DFT results

amorphous-phase InGaZnO$_4$, H atom (neighbours Zn at 1.73 Å (which has 4 O), Zn at 1.76 Å (4 O), In at 2.35 Å (5 O); nearest O at 2.26 and 2.33 Å) with the most spin in its sphere at interstitial H (charge 0; as H on metal; nearest metals Zn at 1.7 Å, Zn at 1.8 Å, In at 2.4 Å, Zn at 2.5 Å and In at 3.2 Å)
functional: DFT-r2SCAN
remark: a learned potential made the glass; this form is never the stable one in HSE06
¹H isotropic hyperfine coupling constant: 728 MHz
principal value of A(¹H) with the smallest magnitude: 726 MHz
principal value of A(¹H) with the second-largest magnitude: 729 MHz
largest-magnitude eigenvalue of the ¹H hyperfine matrix: 729 MHz